First-principles data

When the (010) surface of HfZrVN3 (Imm2) (8.9 Å film) is calculated with mBEEF, the density of states within about 0.2 eV of the Fermi energy is 0.208 states/eV per atom and the largest local spin magnetic moment μ_spin is 2.302 μ_B.